Simulation summary

With r²SCAN+rVV10, we obtain for the etch step (*GeH)(*Si)2SiF + HF(g) → (*GeH)(*Si)SiF2 + *SiH (HF breaking the Si-Si back bond) on H-terminated Si<sub>0.5</sub>Ge<sub>0.5</sub>(100)-(2×1) with one H per dimer atom (reacting Si initially bonded to F (1.62 Å), Si (2.35 Å), Si (2.36 Å) and Ge (2.46 Å), breaking the 2.36 Å bond, cell area 1.22 nm²) (remark: one random arrangement of the alloy) a ZPE(TS) − ZPE(adsorbed reactant) of -0.15 eV, a zero-point energy difference, transition state minus isolated reactants of -0.08 eV, a change in zero-point energy upon adsorption, before reaction of 0.07 eV and a zero-point vibrational energy (ZPVE) contribution to the reaction energy from isolated reactants to product of 0.03 eV.
Calculations on the reaction O-H* + SiMe3Cl → O-SiMe3* + HCl (first ligand exchange) on hydroxylated monoclinic-phase HfO<sub>2</sub> (-111), OH site density 2.3 per nm² terminal plus 2.3 per nm² bridging (1.31 nm² simulation cell) with r²SCAN+rVV10 (remark: the saddle may be that of another motion) yield a zero-point correction to the activation barrier (from an intermediate) of -0.08 eV and a zero-point vibrational contribution to the energy of the activated complex, relative to the separated reactants of 0.00 eV.
Calculations on the reaction N-H* + AlMe3 → N-AlMe2* + CH4 (first ligand exchange) on NH<sub>2</sub>-functionalized Si(100)-(2×1) with one NH<sub>2</sub>/H pair on each dimer, identically oriented throughout the row (computational cell spanning 1.18 nm^2) with r²SCAN+rVV10 yield a ΔE<sub>ZPE</sub> for the forward barrier from the adsorbed state of -0.12 eV, a zero-point correction to E<sub>TS</sub> − E(separated reactants) of -0.02 eV, a ZPE contribution to the adsorption energy of the intact reactant of 0.10 eV and a ΔZPE (separated reactants → separated products) of 0.02 eV.
With r²SCAN+rVV10, we obtain for the reaction O-AlMe2* + O → O-AlMe(CH2)* + OH (hydrogen abstraction by a radical; following O-H* + AlMe3 → O-AlMe2* + CH4; the grafted Al is bonded to one O and one OH of the surface) on α-cristobalite SiO<sub>2</sub>(101) with single silanols (one OH per surface Si) at 4.9 per nm² (1.63 nm² simulation cell) a zero-point correction to E<sub>a</sub> from the adsorbed state of -0.05 eV, a zero-point vibrational contribution to the energy of the activated complex, relative to the separated reactants of -0.03 eV, a change in zero-point energy on adsorption, before reaction of 0.02 eV and a ΔZPE of reaction (separated reactants → separated products) of -0.13 eV.
With r²SCAN+rVV10, we obtain for the etch step *NH + HBr(g) → Br (on 1 Ga) + *NH-H (HBr splitting its H-Br bond) on GaN(10-10), with one F on each top Ga and one H on each top N (0.99 nm² cell) a ZPE(TS) − ZPE(adsorbed reactant) of -0.05 eV, a zero-point energy difference, transition state minus isolated reactants of -0.02 eV, a change in zero-point energy upon adsorption, before reaction of 0.03 eV and a zero-point vibrational energy (ZPVE) contribution to the reaction energy from isolated reactants to product of 0.16 eV.
Calculations on the etch step CH2F2(g) → CH2F (on 1 O and 1 Zn) + F (on 1 Zn) (CH2F2 breaking its C-F bond) on adsorbate-free wurtzite-type ZnO(10-10) (lateral cell size: 1.34 nm²) with r²SCAN+rVV10 yield a ZPE(TS) − ZPE(adsorbed reactant) of -0.05 eV, a zero-point energy difference, transition state minus isolated reactants of -0.02 eV, a change in zero-point energy upon adsorption, before reaction of 0.04 eV and a zero-point vibrational energy (ZPVE) contribution to the reaction energy from isolated reactants to product of -0.01 eV.
With r²SCAN+rVV10, we obtain for the reaction Cl(g) + H* → HCl(g) (abstraction by a radical) at a surface Ge atom on hydrogen-terminated Ge(111) surface (1.25 nm² simulation cell) a zero-point correction to E<sub>a</sub> from the adsorbed state of -0.07 eV, a zero-point vibrational contribution to the energy of the activated complex, relative to the separated reactants of -0.04 eV, a change in zero-point energy on adsorption, before reaction of 0.03 eV and a ΔZPE of reaction (separated reactants → separated products) of -0.03 eV.
With r²SCAN+rVV10, we obtain for the reaction SiH4(g) + H* → SiH3* + H2(g) (exchange with a surface group; the molecule's Si atom gives one of its own H atoms to the leaving group, and takes the surface's) at a surface Si atom on H-passivated Si(001)-(2×1) with one P atom immediately below the reaction site (2.36 nm² simulation cell) a zero-point correction to E<sub>a</sub> from the adsorbed state of -0.13 eV, a zero-point vibrational contribution to the energy of the activated complex, relative to the separated reactants of -0.09 eV, a change in zero-point energy on adsorption, before reaction of 0.04 eV and a ΔZPE of reaction (separated reactants → separated products) of -0.10 eV.
With r²SCAN+rVV10, we obtain for the reaction BH3(g) → BH2* + H* (dissociative adsorption) at neighbouring atoms of two dimers in one row (bare Ge and bare Ge) on clean Ge(001)-(2×1) (2.56 nm² simulation cell) a zero-point correction to E<sub>a</sub> from the adsorbed state of -0.07 eV, a zero-point vibrational contribution to the energy of the activated complex, relative to the separated reactants of 0.01 eV, a change in zero-point energy on adsorption, before reaction of 0.08 eV and a zero-point correction to ΔE<sub>rxn</sub>, from the separated reactants to the product of 0.07 eV.
Calculations on the reaction BH3(g) → BH2* + H* (dissociative adsorption) at the two atoms of one dimer (bare Si and bare Si) on clean Si(001)-(2×1) surface with one C substituted just below the reaction site (2.36 nm² simulation cell) with r²SCAN+rVV10 yield a zero-point correction to E<sub>a</sub> from the adsorbed state of -0.02 eV, a zero-point vibrational contribution to the energy of the activated complex, relative to the separated reactants of 0.07 eV, a change in zero-point energy on adsorption, before reaction of 0.09 eV and a zero-point correction to ΔE<sub>rxn</sub>, from the separated reactants to the product of 0.08 eV.
Calculations on the reaction CH3(g) + H* → CH4(g) (abstraction by a radical) at a surface Al atom on H-covered (0001) surface of AlN (H coverage of 3/4 monolayer, surface supercell of 1.00 nm²) with r²SCAN+rVV10 yield a zero-point correction to E<sub>a</sub> from the adsorbed state of -0.02 eV, a zero-point vibrational contribution to the energy of the activated complex, relative to the separated reactants of 0.07 eV, a change in zero-point energy on adsorption, before reaction of 0.09 eV and a ΔZPE of reaction (separated reactants → separated products) of 0.20 eV.
With r²SCAN+rVV10, we obtain for the reaction Si2H6(g) → SiH3* + SiH3* (dissociative adsorption) at the two atoms of one dimer (bare Si and bare Si) on otherwise hydrogen-terminated silicon (001)-(2×1) with one antimony atom just below the adsorption site (2.36 nm² simulation cell) a zero-point correction to E<sub>a</sub> from the adsorbed state of -0.05 eV, a zero-point vibrational contribution to the energy of the activated complex, relative to the separated reactants of -0.02 eV, a change in zero-point energy on adsorption, before reaction of 0.03 eV and a zero-point correction to ΔE<sub>rxn</sub>, from the separated reactants to the product of 0.04 eV.